Simulation summary

amorphous Ga-Zn oxide (Ga:Zn = 1:5), O atom (bonded to 4 Zn; 3.38 Å from the defect) at an O vacancy holding one H (charge +1; as H on metal; the missing O was bonded to 5 Zn; nearest metals Zn at 2.1 Å, Zn at 2.1 Å, Zn at 2.4 Å, Zn at 2.4 Å and Zn at 2.8 Å) | LAK on r2SCAN geometries (remark: such values missed their lab check; a learned potential made the glass) | ¹⁷O QCC (C_Q) 1.88 MHz
amorphous Ga₂O₃ (a-Ga₂O₃), O atom (bonded to 3 Ga; 3.34 Å from the defect) at interstitial H (charge -1; as a hydroxyl; nearest metals Ga at 2.5 Å, Ga at 2.5 Å, Ga at 2.8 Å, Ga at 2.9 Å and Ga at 3.1 Å) | LAK on r2SCAN geometries (remark: such values missed their lab check; a learned potential made the glass; metals trap two of the electrons) | ¹⁷O QCC (C_Q) 5.16 MHz
amorphous mixed oxide of indium, gallium and zinc in the atomic proportions 3:1:1, O atom (bonded to 3 In and 1 Zn; 3.42 Å from the defect) at an O vacancy (charge +2; the missing O was bonded to 2 In and 2 Zn; nearest metals Zn at 2.2 Å, In at 2.5 Å, Zn at 2.6 Å, In at 2.7 Å and Zn at 3.6 Å) | HSE06 on r2SCAN geometries (remark: such values missed their lab check; a learned potential made the glass) | ¹⁷O QCC (C_Q) 2.44 MHz
amorphous In-Ga oxide (In:Ga = 2:1), O atom (bonded to 1 In and 2 Ga at 1.82 to 2.15 Å), defect-free, quenched sample 3 | r2SCAN with semicore states (remark: such values missed their lab check; a learned potential made the glass) | ¹⁷O QCC (C_Q) 5.80 MHz